First-principles data

interstitial H in a stack of amorphous HfO2 between Ru(0001) electrodes, 4.2 Å from the electrode's outer plane at interface 1, in the amorphous HfO2, 10.5×10¹³ per cm² | HSE (remark: one site in one model; another charge is nearly as low; run without spin) | defect-to-electrode electron transfer (Bader charge analysis): 0.39 | shortest bond length of the H atom, to O: 0.970 angstrom | QTAIM atomic charge of H: 0.60 e
OsAl in Pm3̄m, gallium at the osmium position | r²SCAN (remark: not checked against measurements) | defect formation energy of dissolved Ga, chemical potentials fixed by bulk Ga and bulk Os: 0.37 eV